Calculated properties

[r²SCAN] rhombohedral SnPbRb₂O₃ in R3m: calculated least direct gap = 1.60 eV
[HSE06] Rb7Ag3W2O8 in Cm: calculated least direct gap = 1.30 eV
[r²SCAN] rhombohedral Sr₃SbAs in R-3: calculated least direct gap = 1.37 eV
[HSE06] triclinic NbSe₂Br₂ in P-1: calculated least direct gap = 1.78 eV